Calculated properties

Calculations on an intermediate of the gas-phase abstraction RuCl2(CO)3 + H → RuCl(CO)3 + HCl (doublet, with both the old and the new bonds, off the path) with PBE0-D3(BJ)//ωB97X-D3(BJ) (remark: not checked against measurements) yield an enthalpy at 298 K relative to the separated reactants of -175.7 kJ/mol.